B2GP-PLYP-D3(BJ)//ωB97X-D3(BJ) predicts that gaseous HfEt(NMe2)3 (name: tris(dimethylamido)(ethyl)hafnium) (remark: not checked against measurements) has a vertical ionization energy of 7.90 eV and an adiabatic ionization energy (the cation is rearranged) of 7.09 eV.